Rb2Cr3O6 [P-31m] by PBE+U → density ρ 4.52 g cm⁻³, DOS at EF 0.25 per eV per atom
K2Ni2Se3O9 [No. 160] by r2SCAN → density ρ 4.21 g cm⁻³, energy relative to competing phases 8 meV per atom, cohesive energy Ec 4.00 eV per atom
LaCr3O6 [R3] by PBE → density ρ 5.83 g cm⁻³, energy relative to competing phases 104 meV per atom, cohesive energy Ec 5.80 eV per atom
Bi3Tm2Tl5Te10 [No. 12] by r²SCAN+rVV10 → density ρ 7.80 g cm⁻³, energy relative to competing phases 29 meV per atom
In2Zn3S6 [No. 156], spin polarisation off by r²SCAN+rVV10 → density ρ 4.41 g cm⁻³, cohesive energy Ec 3.43 eV per atom; vs lab value: In2Zn3S6 (hexagonal): density = 4.31 g/cm³ (calculated from lattice parameters)
Cu2CsF7 [No. 26] by r2SCAN → density ρ 4.61 g cm⁻³, energy relative to competing phases 14 meV per atom, cohesive energy Ec 3.44 eV per atom
PdNi3Cs4Cl12 [No. 229] by r²SCAN+U+rVV10 → density ρ 4.25 g cm⁻³, energy relative to competing phases 67 meV per atom
BiLaRa2O6 [No. 12] by PBEsol → density ρ 8.61 g cm⁻³